Within r²SCAN+rVV10//rev-vdW-DF2, an Al(CH3)2Cl adsorbate on Al-terminated RuAl(100) bearing 5.6 Cl atoms nm⁻² (lateral cell area: 1.07 nm²) (remark: the same calculation in rev-vdW-DF2 missed its lab check on clean surfaces; the search may have missed a lower arrangement of the layer) is found to have an adsorption energy (negative values indicate binding) of -2.08 eV and a change in adsorbate binding energy from the clean surface (positive = weakened, negative = strengthened) of -0.13 eV.